DFT results

Within LDA, tetragonal Sn₂RbCsBr₆ (P4/mmm) (2 + 2 superlattice) is found to have a volume of 37.2 Å³ per atom.